Simulation summary

* Ca3Cu4Ge4 [Immm]: r²SCAN calculated electronic band gap 0.00 eV
* Cu3ScO6 [Cmmm]: HSE calculated smallest direct gap 1.83 eV, calculated density 5.47 g/cm^3, energy relative to competing phases 227 meV/atom
* Ca3AsP2 [P-62m]: the RPA on formation and cohesion (on r²SCAN's orbitals) RPA cohesive energy 3.56 eV per atom
* Li2FeTiO4 [Cm]: r²SCAN largest atomic magnetic moment 3.43 Bohr magnetons, saturation magnetic polarisation Js 0.00 T, energy gain of the FM state over the most stable alternative spin configuration -122 meV per magnetic atom
* KBaPS4 [Pnma]: r²SCAN magnetic moment 0.00 μ_B/atom
* sarcopside-type Ni3(PO4)2 [P21/c]: r²SCAN+U (remark: the magnetic order is undecided) magnetic moment 0.15 μ_B/atom
* MnPt4 [I4/m]: r²SCAN largest atomic magnetic moment 4.07 Bohr magnetons, saturation magnetic polarisation Js 0.00 T, abs((N_↑ − N_↓)/(N_↑ + N_↓)) at EF 0.00 %, energy gain of the FM state over the most stable alternative spin configuration -74 meV per magnetic atom
* NaB3S5 [P1]: r²SCAN+rVV10 heat of formation -0.67 eV per atom